According to DD-PBE0 on HSE06 geometries, the tantalum–magnesium complex (Ta_Zr–Mg_Zr) in monoclinic ZrO2 (charge 0, spin 1/2, about C1 symmetry, nucleus: Zr with 7 O at 2.06 to 2.26 Å, 2.26 Å from the atom with the most spin) (remark: this charge is never the stable one) has a quadrupole coupling eQVzz/h of ⁹¹Zr of -30.0 MHz and a net spin on the atom (in its Voronoi cell) of -0.013 electrons.